{"compound": "gas-phase dissociative electron attachment e⁻ + CoCp(OH2) → Co(OH2)⁻ (as loosely held pieces) + Cp", "method": "r²SCAN-D4//ωB97X-D3(BJ)", "remark": "not checked against measurements", "0 K thermochemical limit for the reaction [eV]": 2.49}
{"compound": "CsCl-type ruthenium aluminide", "system": "Al-site Ge", "method": "GGA-PBEsol", "remark": "not checked against measurements", "relaxation volume ΔV_rel [Å³]": 0.0, "rate of change of formation energy with (001) in-plane biaxial tensile strain [meV/%]": 0, "slope of defect formation energy vs. axial tensile strain, uniaxial stress in the [100] direction [meV/%]": 0}
{"compound": "indium phosphide (InP)", "system": "P-site O adjacent to an In monovacancy, charge -2, atom: P with 3 In at 2.52 to 2.53 Å, 2.2 Å from the defect", "method": "r²SCAN ΔSCF", "remark": "such values missed their lab check, which had only other elements; one k-point can split like atoms by about 0.3 eV", "P 2p core-level shift relative to the perfect crystal [eV]": -1.03, "P 2p BE shift due to initial-state effects, relative to the perfect lattice [eV]": -1.01, "ΔEB(P 2p) due to final-state effects (vs. the pristine host) [eV]": -0.02}
{"compound": "purple plague (AuAl2)", "space_group": "Fm-3m", "system": "Au antisite on the Al site", "method": "r²SCAN", "defect relaxation volume (192-site supercell) [Å³]": 4.3, "distance from the point-defect atom to the closest gold atom [Å]": 2.77, "Q_Bader(Au), defect atom [e]": -0.73}